Calculated properties

r2SCAN meta-GGA predicts that a (110) film of TiVCoAl (about 8 Å thick, with Ga for the outermost Al) (remark: doubtful) has a magnetic moment of 0.8 μB/atom.
Stillinger-Weber (force field) gives Cd₂S₃SeZn₂ in Cm a compression modulus of 69 GPa.
optPBE-vdW predicts that a neutral Zn vacancy (site 1 of 4) in Hg3Zn5Te8 in Cm (32-atom cell, from the pure elements) (remark: doubtful: it includes the strain energy of another functional's geometry) has a formation energy of 1.7 eV.
HSE06 hybrid DFT gives a neutral Ge self-interstitial in As₂BaGeO₈ in C2/m (36 atoms per supercell) a maximum host-atom displacement of 1.511 angstrom.
r2SCAN meta-GGA predicts that NiO₃Pt in R3̄ (remark: not the ground state) has an a of 5.152 angstrom and a length of lattice vector c of 13.70 angstrom.
r2SCAN meta-GGA gives N₃TaZn₂ in Cmc2₁ a V/N of 13 Å³ per atom.
HSE06+D3(BJ) gives ReS₅SeTa₂ in Cm a calculated electronic band gap of 0.0 eV.
r2SCAN meta-GGA predicts that the neutral C interstitial in Ba₈Bi₅Te in I4̄ (supercell size: 28 atoms, reference: pure elements) has a formation energy of 3.3 eV.
HSE06 hybrid DFT gives dihafnium nitride in Pnnm a DOS within ~0.2 eV of E_F of 0.316 states/eV per atom.
vdW-DF-cx gives Ta2CrS6 in P-31m (remark: doubtful: it includes the strain energy of another functional's geometry) a mixing enthalpy with respect to P3̄m1 TaS₂ and P3̄m1 CrS₂ of -39.73 meV per atom.
MACE-MPA-0 (machine-learned potential) gives HNSr in Cmcm a formation energy of -0.7 eV atom⁻¹.
mTASK predicts that a neutral Hf vacancy (site 2 of 4) in Hf4SSe5Te2 in P3m1 (36-atom cell) has a DOS within ~0.4 eV of E_F of 0.085 states/eV per atom.